Computed values

formula, symmetry, theory, energy of formation [eV per atom]
CsCuSe, "Cmcm, orthorhombic", DFT (PBEsol), -0.69
CuAu2Zn3, "P4/mmm, tetragonal", SevenNet-0 (machine-learned potential), -0.18
CsIrS2, "R-3m, rhombohedral", DFT (r2SCAN), -0.83
Ba2FeH6, "Fm-3m, cubic", PET-OMat-S (machine-learned potential), -0.47
InGaBAlP4, "Pm, monoclinic", DFT (PBEsol), -0.19
SnSi5, "Imm2, orthorhombic", DFT (PBEsol), 0.07
ScGaAl2N4, "P-42m, tetragonal", DFT (r2SCAN), -1.33
AgCu2Ti, "I-4m2, tetragonal", RPA@r2SCAN, 0.06